Calculations on the band of the Si-O stretch of O bonded to Hf and Si (mixed with the Hf-O stretch of O bonded to Hf and Si; one mode per cell) at the reacting site after the step O-HfCl3* + MeOH → O-HfCl2(OMe)* + HCl (earlier: HfCl4 binds at O-H and loses Cl as HCl) on (101)-oriented alpha-cristobalite SiO2 with 4.9 Q3 Si-OH surface sites per nm² (1.6 nm² cell) with DFT (PBEsol) (remark: not checked against measurements; the product may have lower forms) yield an IR intensity per cell from the dynamic dipole normal to the surface of 45 km/mol.

Calculations on the band of the scissor of CH2 bonded to O and Ru (one mode per cell) at the reacting site after the step OMe* → H2C=O* + H* (earlier: OMe is adsorbed alone) on pristine Ru(0001) (1.0 nm² cell) with rev-vdW-DF2 (remark: not checked against measurements; the product may have lower forms) yield an IR intensity per cell from the dynamic dipole normal to the surface of 1.2 km/mol.

With DFT (PBEsol), we obtain for the band of the N-H stretch of weakly hydrogen-bonded NH bonded to Hf and two Si (one mode per cell) at the reacting site after the step N-H* + Hf(NMe2)4 → N-Hf(NMe2)3* + HNMe2 on a-Si3N4 surface model with NH2 and NH terminations (areal densities of 4.3 and 4.3 nm⁻², respectively) (1.2 nm² cell) (remark: not checked against measurements; one small patch, and a learned potential made the glass; the product may have lower forms; rough, from few k-points) an IIR per cell (in-plane, x + y) of 550 km/mol.

Calculations on the band of the bend of OH bonded to three Hf (the higher in wavenumber of 2 such; one mode per cell) at the reacting site after the step O-H* + O-MoO2Cl* → (O)2MoO2* + HCl (earlier: MoO2Cl2 binds at O-H and loses Cl as HCl) on hydroxylated m-HfO2(-111) with 2.3 terminal and 2.3 bridging OH groups per nm² (1.3 nm² cell) with rev-vdW-DF2 (remark: not checked against measurements; other bonds also changed, which the equation doesn't show; the product may have lower forms) yield an IR intensity per cell from the dynamic dipole normal to the surface of 0.0 km/mol.

With rev-vdW-DF2, we obtain for the band of the Ga-O stretch of O bonded to Al, Ga and In (mixed with the Al-O stretch of O bonded to Al, Ga and In; skeletal bend at In bonded to five O; one mode per cell) at the reacting site before the step O-H* + O-AlMe2* → (O)2AlMe* + CH4 (earlier: AlMe3 monomer binds at O-H and loses Me as CH4) on a-InGaZnO4 with 6.9 surface OH sites per nm² (1.2 nm² cell) (remark: not checked against measurements; one small patch, and a learned potential made the glass) an IR intensity per cell from the dynamic dipole normal to the surface of 44 km/mol.

Calculations on the band of the O-H stretch of OH bonded to two Al (the higher in wavenumber of 2 such; 3 modes per cell) at the reacting site before the step O-H* + SiPh(OMe)3 → O-SiPh(OMe)2* + MeOH on OH-terminated α-Al2O3(0001) with 15.3 bridging OH nm⁻² (1.4 nm² cell) with DFT (PBEsol) (remark: not checked against measurements) yield an IR intensity per cell from the dynamic dipole normal to the surface of 34 km/mol.

Calculations on the band of the Ge-Si stretch of SiH2 bonded to C and Ge (one mode per cell) at the reacting site after the step SiH3CH3(g) → SiH2CH3* + H* (at two bonded surface atoms (bare Ge and bare Ge)) on Si(110) covered with hydrogen except at the reacting site (1.3 nm² cell) with r²SCAN+rVV10 (remark: not checked against measurements; the product may have lower forms; less sure, as it couples to atoms that were held) yield an IR intensity per cell from the dynamic dipole normal to the surface of 0.0 km/mol.